Calculated properties

## GaAuPdCa (R3m, No. 160)
PET-OMAD-S (machine-learned potential) results
remark: without LO-TO splitting
highest optical phonon frequency at Γ: 200 cm⁻¹

## CrTiN (P4/nmm, No. 129)
PET-OMat-S (machine-learned potential) results
bulk modulus B0: 237 GPa

## MgZn2In2O6 (R3m), +1% biaxial strain in the (11-20) plane
HISS results
computed bandgap: 3.4 eV

## Mn₈B₃C (P422, No. 89)
GGA-PBEsol results
ΔEf: -0.4 eV per atom